Compound & Symmetry & Case & Method & Remark & Result \\
\hline
sodium platinum sulfide (Na2PtS2) & Immm, no. 71 & - & HSEsol & - & computed bandgap energy 1.71 eV \\
Ba2CdH6 & I4/mmm & neutral Cd-on-Ba antisite, 36-atom cell, from the pure elements & HSE06 & doubtful: it includes the strain energy of another functional's geometry & energy of formation 2.71 eV \\
ZrTiSn & P4/nmm & (001) surface, 7.7 Å film & r²SCAN+SOC & - & computed bandgap energy 0.00 eV \\
copper zirconium sulfide (Cu2ZrS3) & - & neutral Cu_S (next to 3 Cu and 1 Zr) in a sheet, 36-atom simulation cell & LDA & doubtful & work function Φ 4.67 eV \\
Zn6SSe5 & R3, no. 146 & - & DD-RSH-CAM & - & computed largest energy gap near the Fermi level 3.198 eV; computed HOMO-LUMO energy gap ΔEHL 3.198 eV \\
Zr-Mo-Ga compound ZrMo2Ga4 & I4/mmm, no. 139 & - & r²SCAN-L & - & enthalpy of formation -0.28 eV atom⁻¹ \\
FeCN2 & P63/mmc & (11-20) surface, 6.1 Å film & PBEsol+DMFT & not the ground state & largest long-lived d-shell local moment in the paramagnetic state 3.617 Bohr magnetons; highest instantaneous on-site magnetic moment of the d electrons 3.674 Bohr magnetons \\
W3TaS5Se3 & P3m1, no. 156 & Mo_W (site 1 of 3), site fraction 1/9 & r²SCAN+D3(BJ) & - & substitutional energy -0.24 eV \\
magnesium gallium selenide & P-42m, no. 111 & - & r2SCAN & - & Hill shear modulus 22.58 GPa; modulus of elasticity (Hill average) 57.84 GPa; elastic stiffness constant C11 67.08 GPa; elastic stiffness constant C12 46.56 GPa; elastic stiffness constant C13 28.59 GPa; elastic stiffness constant C33 59.57 GPa \\
ordered Sn0.5Ge0.5O2 & Cmmm, no. 65 & Fe_Ge, site fraction 1/8 & HSE06 & doubtful: it includes the strain energy of another functional's geometry & substitutional energy 1.94 eV \\
α-IrV & - & (100) facet, t_film = 8.6 Å & r2SCAN & - & ⟨dNN⟩ 2.434 Å; z_max − z_min of the slab's atomic positions 7.917 Å; smallest interatomic separation 2.222 Å \\
sodium lithium calcium bromide (NaLiCaBr4) & Cm, no. 8 & - & PBEsol & doubtful & longitudinal wave speed cL in a polycrystal 2.658 km/s; speed of sound (shear waves, polycrystal) 1.398 km/s; Debye temperature from elastic constants 153.1 K \\